Computed values

BAl2P2As in Imm2 by HSE06@PBE => computed band gap 1.37 eV
Mo2Ta2S5Se3 in Pm, No. 6, (001)-plane biaxial strain: +1% by PBE+D3(BJ) (remark: doubtful) => density of states within about 0.4 eV of the Fermi level 0.452 states/eV per atom